{"formula": "Cd₆TeS₃Se₂", "sg": "Cm, No. 8", "case": "V_{Se}× (site 2 of 2), vs. pure elements, 36 atoms/cell", "xc": "r²SCAN", "formation energy [eV]": 3.2}
{"formula": "Zn₅Cd₅S₂Te₈", "sg": "P1, No. 1", "case": "Znᵢ×, vs. pure elements, 40 atoms/cell", "xc": "LDA", "formation energy [eV]": 1.3}
{"formula": "CdZn3S3Se", "sg": "Cm", "case": "neutral S vacancy (site 3 of 3), under +1.6% of biaxial strain in the (001) plane (on the ordered crystal's own axes), 32-atom cell, from the pure elements", "xc": "LDA", "remark": "doubtful: it includes the strain energy of another functional's geometry", "formation energy [eV]": 3.8}
{"formula": "Sr₂H₃I", "sg": "P3̄m1, No. 164", "case": "Cuᵢ×, vs. pure elements, 24 atoms/cell", "xc": "LDA", "remark": "doubtful: it includes the strain energy of another functional's geometry", "formation energy [eV]": 2.0}
{"formula": "ZrHf₃CN₃", "sg": "Pmm2, No. 25", "case": "V_{Zr}×, vs. pure elements, 32 atoms/cell", "xc": "r²SCAN", "remark": "doubtful: it includes the strain energy of another functional's geometry", "formation energy [eV]": 3.6}
{"formula": "AlNaI₄", "sg": "Pnma, No. 62", "case": "V_{I}× (site 1 of 3), vs. pure elements, 24 atoms/cell", "xc": "BLYP+D3(BJ)", "remark": "doubtful: it includes the strain energy of another functional's geometry", "formation energy [eV]": 3.4}
{"formula": "AgCoSi₄", "sg": "R3̄m, No. 166", "case": "Co_{Si}× (10-fold site), vs. pure elements, 24 atoms/cell", "xc": "SevenNet-0 (machine-learned potential)", "remark": "doubtful: it relaxed to a cell whose proportions differ from the given one's by over 8%", "formation energy [eV]": -1.1}
{"formula": "Ge3SiO8", "sg": "C2/m", "case": "neutral Si-on-Ge antisite (site 2 of 2), 36-atom cell, from the pure elements", "xc": "r2SCAN+rVV10", "remark": "doubtful: it includes the strain energy of another functional's geometry", "formation energy [eV]": -2.9}
{"formula": "W₂S₂SeTe", "sg": "P3m1, No. 156", "case": "Sᵢ×, vs. pure elements, 24 atoms/cell", "xc": "LDA", "remark": "doubtful: it includes the strain energy of another functional's geometry", "formation energy [eV]": 0.3}
{"formula": "MoNbSSe₃", "sg": "P3m1, No. 156", "case": "V_{Nb}×, vs. pure elements, 24 atoms/cell", "xc": "r2SCAN+rVV10", "remark": "doubtful: it includes the strain energy of another functional's geometry", "formation energy [eV]": 4.2}
{"formula": "FeNi6Sb", "sg": "P4/mmm", "case": "neutral Sb-on-Fe antisite, 32-atom cell, from the pure elements", "xc": "PET-OMat-S (machine-learned potential)", "formation energy [eV]": 0.0}
{"formula": "Nb₃TaSb₄", "sg": "Pmm2, No. 25", "case": "Sb_{Ta}×, vs. pure elements, 32 atoms/cell", "xc": "r²SCAN", "formation energy [eV]": 2.7}
{"formula": "Nb₂W₂AsP₃", "sg": "Fmm2, No. 42", "case": "W_{Nb}×, vs. pure elements, 24 atoms/cell", "xc": "r2SCAN+SOC", "remark": "doubtful: it includes the strain energy of another functional's geometry", "formation energy [eV]": 1.5}
{"formula": "AlGaP₂", "sg": "P4̄m2, No. 115", "case": "Pᵢ×, vs. pure elements, 32 atoms/cell", "xc": "GGA-PBE", "remark": "doubtful: it includes the strain energy of another functional's geometry", "formation energy [eV]": 3.6}
{"formula": "C15 Ni₂Zr", "case": "Zr_{Ni}×, 24-atom host supercell, Ni-rich regime", "xc": "GGA-PBE", "formation energy [eV]": 2.2}
{"formula": "W3MoSSe7", "sg": "P3m1", "case": "neutral Mo interstitial, 36-atom cell, from the pure elements", "xc": "PET-OMat-S (machine-learned potential)", "remark": "doubtful: it includes the strain energy of another functional's geometry", "formation energy [eV]": 3.4}